| crystal | symmetry | case | theory | remark | result |
|---|---|---|---|---|---|
| amorphous In-Zn mixed oxide with a molar In-to-Zn ratio of 1:2 | - | Zn atom (bonded to 4 O; 2.46 Å from the defect) at an O vacancy holding one H (charge +1; as H on metal; the missing O was bonded to 4 Zn; nearest metals Zn at 1.9 Å, Zn at 1.9 Å, Zn at 2.0 Å, Zn at 2.5 Å and Zn at 3.5 Å) | LAK on r2SCAN geometries | such values missed their lab check; a learned potential made the glass | quadrupole coupling C_Q of ⁶⁷Zn -18.4 MHz |
| amorphous In-Ga mixed oxide with a molar In-to-Ga ratio of 1:5 | - | O atom (bonded to 3 Ga at 1.86 to 1.89 Å), melt-quench model no. 4, without defects | r2SCAN | such values missed their lab check; a learned potential made the glass | quadrupole coupling C_Q of ¹⁷O 5.56 MHz; field-gradient asymmetry η 0.50 |
| tungsten semicarbide | P3̄1m | palladium interstitial defect | r2SCAN | not checked against measurements | solution energy (against bulk Pd) 4.18 eV |
| amorphous oxide with a metal composition of In:Ga:Zn = 2:1:3 | - | Zn atom (bonded to 4 O; 3.50 Å from the defect) at interstitial H (charge +1; as a hydroxyl; nearest metals Ga at 2.5 Å, In at 2.5 Å, Ga at 2.8 Å, Zn at 2.9 Å and In at 2.9 Å) | r2SCAN | not checked against measurements; a learned potential made the glass; without the cell's charged background, about 0.2 eV higher per unit of positive charge; with the core hole its sign may differ | initial-state Zn 1s binding-energy shift (relative to its element's mean in the defect-free film) 0.08 eV; initial-state Zn 1s binding-energy shift (relative to the same atom without the defect) 0.08 eV |
| otherwise H-passivated Ge(001)-2×1 surface | - | reaction SbH3(g) → SbH2* + H* (dissociative adsorption; SbH2 goes to the Sn atom and H to the Ge atom) at the two atoms of one dimer (bare Ge and bare Sn), surface supercell of 2.56 nm² | HSE06-D3(BJ)//r2SCAN+rVV10 | r2SCAN+rVV10 missed its lab check on barriers; one fragment hasn't reached its own site | activation barrier (from the adsorbed state) 0.59 eV; transition-state energy (relative to the separated reactants) -0.41 eV |
| Cr at the coincidence interface of Mo(110) with bcc Ta(110) | - | one solute atom per 0.63 nm², matched at 9:8 surface cells, rotated by 19.5°, Ta strained by 1.1% and 1.1% | r2SCAN | this method missed its lab check; an idealized interface, with no sites tried inside the Ta; an atom of the conductor has entered the other material | Rice-Wang change in the work of separation per solute atom (negative if embrittling) (solute on the Ta fracture surface) -0.96 eV; change in the work of separation per area (solute on the Ta fracture surface) -0.24 J/m² |
| clean Co(0001) surface | - | N atom (bonded to 3 F, and to Co of the surface) of intact adsorbed NF3, adsorbed at an areal density of 1.19/nm² | r2SCAN on r2SCAN+rVV10 geometries | at best metastable, as a reacted form is lower | Bader charge of N (ground state) 0.73 e; Bader charge of N (with the core hole, counting its charge) 0.27 e; local spin moment of N (ground state) 0.00 μB; local spin moment of N (with the core hole) -0.45 μB; adsorbate's gain of Bader electrons with the core hole (which overstates the charge transfer) 1.13 |
| monoclinic hafnium dioxide | - | aluminum replacing hafnium complexed with a vacant oxygen site, O site in a shell of 4 Hf, mean radius 2.20 Å, charge states -1 and -2 with net moments of 0 μB and 1 μB respectively | HISS | the pair isn't bound at some charges; such values missed their lab check | relaxation energy (charge -1, from the geometry of charge -2) 0.95 eV; Huang Rhys factor (charge -1, from the geometry of charge -2) 26; effective phonon energy (charge -1, along the -1/-2 configuration coordinate) 30 meV; effective phonon energy (charge -2, along the -1/-2 configuration coordinate) 29 meV |
| clean Cu(100) surface | - | As atom (bonded to 3 H, and to Cu of the surface) of intact adsorbed AsH3, adsorbed at an areal density of 0.99/nm² | PBEsol ΔSCF on r2SCAN+rVV10 geometries | not checked against measurements | core-level As 3d5/2 binding-energy shift (relative to As bonded to 3 H in gaseous AsH3, after adding the adsorbate-free surface's work function) -1.54 eV |
| O-covered Ir(111) (0.25 ML, fcc sites, 2×2) | - | Si atom (bonded to 2 C and 2 Cl) of intact adsorbed SiMe2Cl2, adsorbed at an areal density of 0.98/nm² | PBEsol ΔSCF on r2SCAN+rVV10 geometries | not checked against measurements; at best metastable, as a reacted form is lower | core-level Si 2p3/2 binding-energy shift (relative to Si bonded to 2 C and 2 Cl in gaseous SiMe2Cl2, after adding the adsorbate-free surface's work function) -0.71 eV |
| amorphous In-Ga-Zn oxide (In:Ga:Zn = 1:4:1) | - | O atom (neighbours Ga at 1.80 Å (which has 4 O), Zn at 1.91 Å (4 O), In at 2.39 Å (5 O)), defect-free, quenched sample 8, 1 eV broadening, energy scale calibrated to ZnO's measured peak | r2SCAN with a full core hole | such values missed their lab check; a learned potential made the glass | onset of the O K-edge absorption (where the cross-section reaches 0.25 Mb) 531.62 eV; centroid of the O K-edge absorption (over 528 to 548 eV) 538.46 eV; peak energy of the O K-edge absorption (1st of 5 peaks) 533.2 eV; peak energy of the O K-edge absorption (2nd of 5 peaks) 536.0 eV; peak energy of the O K-edge absorption (3rd of 5 peaks) 538.0 eV; peak energy of the O K-edge absorption (4th of 5 peaks) 543.1 eV |
| H_O-doped rutile-type GeO₂ (P42/mnm) at 2.08% O-site occupancy (1.5×10^21 cm^-3) | - | periodic dopants in the neutral charge state, lattice vectors of the r2SCAN-relaxed undoped host, spin-orbit effects omitted | HSE06 on r2SCAN geometries | this method missed its lab check | calculated change in the band gap on doping (between the host-like band edges) 0.184 eV |